Computed values

r2SCAN run on Ni4SiSr [Cmcm] finished: E_f = -0.23 eV atom⁻¹
r²SCAN+rVV10 run on Ga2PdTe5Zn [P3m1] finished: E_f = -0.40 eV atom⁻¹